Simulation summary

With r2SCAN, we obtain for Sb on the Bi site (Sb_Bi) (site 1 of 2) in Bi₃AsS₆ (space group Cmc2₁) (8.33% Sb doping) (remark: doubtful: the cells may differ in a second way, such as a distortion that only some of them made, so their differences needn't come from the stated change) a calculated largest spacing between adjacent energy levels near the Fermi level of 1.552 eV and a calculated energy separation between the highest filled and lowest empty states of 1.552 eV. With GAM, we obtain for Al on the Ga site (Al_Ga) in Mg₂RhGa (space group P6₃/mmc) (substitution level 1/8) a N(E) within ~0.4 eV of E_F of 0.496 states/eV per atom. With PET-OMat-S (machine-learned potential), we obtain for the (10-10) facet of Pd₆SnSb₂ (space group P-62m) (6.4 Å thick) a surface energy σ of 0.9 J m-2. With r2SCAN, we obtain for Pb on the Ir site (Pb_Ir) in a sheet of IrSF (substitution level 1/12) a cell spin magnetic moment of 1 Bohr magnetons and a largest atomic spin magnetic moment of 0.093 Bohr magnetons. With PBEsol, we obtain for Ti on the In site (Ti_In) in InGaAlSb₃ (space group P2) (substitution level 1/4) a cell spin magnetic moment of 1 Bohr magnetons and a largest atomic spin magnetic moment of 0.804 Bohr magnetons. With PBEsol, we obtain for Fe₂CoPtNi₂ (space group P4mm) a lattice parameter a of 2.570 angstrom, a unit cell dimension c of 10.56 angstrom, a calculated density of 11.50 g cm⁻³, a mean nearest-neighbour distance of 2.497 angstrom and a shortest interatomic distance of 2.475 angstrom. With PBEsol, we obtain for Ti₈FeCo₃In₄ (space group P1) a N(E) within ~0.4 eV of E_F of 0.892 states/eV per atom and an excess enthalpy over a mechanical mixture of C2/m Ti₂CoIn and C2/m Ti₂FeIn of 1.697 meV/atom. With AM05, we obtain for Cd3Zn4O7 (space group Cm) a calculated energy separation between the highest filled and lowest empty states of 0.125 eV. Calculations on Sn substituting for Te in PtTe (space group R-3m) (1 in 14) with r2SCAN+D3(BJ) (remark: doubtful) yield a substitutional energy of 0.3 eV. Calculations on the (0001) facet of Co₂Ni₃Cu (space group P-3m1) (6.1 Å thick) with PBEsol+DMFT yield a calculated E_g of 0.0 eV. Calculations on the (0001) facet of La₂Pd₆P (space group R-3m) (22.6 Å thick) with OFR2 yield a workfunction of 4.1 eV. Calculations on the (110) facet of Zr₃AuC (space group Cmcm) (12.9 Å thick) with vdW-DF3-opt2 yield a workfunction of 3.4 eV.